r2SCAN gives ordered Ba0.5Sr0.5Mg2 (F-43m, cubic) an average DOS within approximately ±0.2 eV of the Fermi level of 0.855 states/eV per atom, a Drude plasma energy ħω_p averaged over directions of 3.837 eV and an orientationally averaged ρλ figure of merit of 16.18 10⁻¹⁶ Ω m².
PBEsol gives ordered Sr0.5Ca0.5Al (Amm2, orthorhombic) an average DOS within approximately ±0.2 eV of the Fermi level of 0.558 states/eV per atom, an avg. Fermi velocity vF of 4.908 10⁵ m/s, a Hill-averaged shear modulus GH of 21.45 GPa, a Hill Young's modulus EH of 52.41 GPa, a Drude plasma energy ħω_p averaged over directions of 3.942 eV and an orientationally averaged ρλ figure of merit of 19.09 10⁻¹⁶ Ω m².
r2SCAN gives CuO (F-43m) (+2.4% uniaxial strain along [110]) an average DOS within approximately ±0.2 eV of the Fermi level of 1.156 states/eV per atom, an avg. Fermi velocity vF of 2.816 10⁵ m/s, a strain energy Es of 0.840 meV atom⁻¹ and a σ (uniaxial, tension positive) of 1.118 GPa.
r2SCAN+SOC gives Sc2GeS (R-3m, rhombohedral) an average DOS within approximately ±0.2 eV of the Fermi level of 0.222 states/eV per atom and an avg. Fermi velocity vF of 5.141 10⁵ m/s.
r2SCAN-L gives Ni3Ge (P63/mmc, hexagonal) (+2.4% uniaxial strain along [1-100]) an average DOS within approximately ±0.2 eV of the Fermi level of 0.691 states/eV per atom, a strain energy Es of 4.232 meV atom⁻¹ and a σ (uniaxial, tension positive) of 4.896 GPa.
r2SCAN+rVV10 gives MnGaGe (P4/nmm, tetragonal) (-3.6% biaxial strain in the (100) plane) an average DOS within approximately ±0.2 eV of the Fermi level of 0.377 states/eV per atom, a spin polarisation near the Fermi level of 33.63 %, a largest on-site spin moment of 2.603 μB, a strain energy Es of 22.12 meV atom⁻¹ and a direction-averaged in-plane stress σip (positive for tension) of -7.337 GPa. Experiment gives unstrained MnGaGe (Cu2Sb type, P4/nmm) an ordered moment of 1.66 μB (for Mn, M(I) site).
HSE06 predicts that MgCu2-type YNi2 has an average DOS within approximately ±0.2 eV of the Fermi level of 0.296 states/eV per atom.
WC predicts that Nb2RhSi2 (P4/mbm, tetragonal) has an average DOS within approximately ±0.2 eV of the Fermi level of 0.642 states/eV per atom.
LDA gives TaIr2Cu (P4/mmm, tetragonal) (on the lattice of TaCo2Cu) an average DOS within approximately ±0.2 eV of the Fermi level of 0.137 states/eV per atom.
SCAN gives WVGe2Si2 (Cm, monoclinic) an average DOS within approximately ±0.2 eV of the Fermi level of 0.339 states/eV per atom.
vdW-DF3-opt2 predicts that TiRu2RhAl2 (Cmmm) has an average DOS within approximately ±0.2 eV of the Fermi level of 0.406 states/eV per atom.
PBEsol predicts that YScAg (I4mm, tetragonal) has an average DOS within approximately ±0.2 eV of the Fermi level of 1.737 states/eV per atom, an avg. Fermi velocity vF of 1.884 10⁵ m/s, a Hill-averaged shear modulus GH of 25.43 GPa, a Hill Young's modulus EH of 67.37 GPa, an elastic constant C11 of 83.41 GPa and an elastic constant C12 of 51.53 GPa.
HSE06 predicts that RhAg (Pm-3m, cubic) has an average DOS within approximately ±0.2 eV of the Fermi level of 0.602 states/eV per atom, a spin polarisation near the Fermi level of -74.71 % and a largest on-site spin moment of 1.236 μB.
HSE12s predicts that Hf3TaCN3 (Pm-3m, cubic) (on the lattice of Hf3ZrCN3) has an average DOS within approximately ±0.2 eV of the Fermi level of 0.273 states/eV per atom.
BEEF-vdW predicts that ordered TiPdAuIn0.5Al0.5 (P-4m2, tetragonal) has an average DOS within approximately ±0.2 eV of the Fermi level of 0.622 states/eV per atom.
PBEsol predicts that LaO2 (Fm-3m, cubic) has an average DOS within approximately ±0.2 eV of the Fermi level of 1.788 states/eV per atom, an avg. Fermi velocity vF of 1.746 10⁵ m/s and an energy relative to the Immm phase of 224.7 meV atom⁻¹.
TM predicts that MnPd5 (P-62m, hexagonal) (+2.25% shear strain between [1-100] and [11-20]) (remark: not the ground state) has an average DOS within approximately ±0.2 eV of the Fermi level of 1.206 states/eV per atom, a spin polarisation near the Fermi level of 6.91 % and a largest on-site spin moment of 3.946 μB.
LAK gives VPt5 (Cmmm, orthorhombic) an average DOS within approximately ±0.2 eV of the Fermi level of 1.024 states/eV per atom, a spin polarisation near the Fermi level of 25.10 % and a largest on-site spin moment of 1.483 μB.
HSEsol predicts that LaHfAs (P4/nmm, tetragonal) has an average DOS within approximately ±0.2 eV of the Fermi level of 0.543 states/eV per atom, a Hill-averaged shear modulus GH of 41.49 GPa, a Hill Young's modulus EH of 107.9 GPa, an elastic constant C11 of 139.1 GPa, an elastic constant C12 of 81.72 GPa and an elastic constant C13 of 54.18 GPa.
r2SCAN+SOC predicts that CaAgIn (I4/mmm, tetragonal) (on the lattice of CaMgIn) has an average DOS within approximately ±0.2 eV of the Fermi level of 0.558 states/eV per atom.
rev-vdW-DF2 predicts that ReB2-type RuB2 has an average DOS within approximately ±0.2 eV of the Fermi level of 0.368 states/eV per atom.
HSE03 predicts that Sn2CuIn (P4/mmm) (on the lattice of Ag2CuIn) has an average DOS within approximately ±0.2 eV of the Fermi level of 0.359 states/eV per atom.
HISS+SOC predicts that PtAu3 (C2/m) (+2.4% biaxial strain in the (001) plane) (remark: doubtful: the average over energy may be far from the value at the Fermi level itself, and can even change the other way) has an average DOS within approximately ±0.2 eV of the Fermi level of 0.275 states/eV per atom.
r2SCAN gives Sc3Au2Pt (P4/mmm, tetragonal) an average DOS within approximately ±0.2 eV of the Fermi level of 0.600 states/eV per atom, a Drude plasma energy ħω_p averaged over directions of 5.522 eV, an unscreened plasma energy in the basal plane of 6.078 eV, a c-axis unscreened plasma energy of 4.194 eV, an orientationally averaged ρλ figure of merit of 10.48 10⁻¹⁶ Ω m² and a ρλ figure of merit for basal-plane transport of 8.936 10⁻¹⁶ Ω m².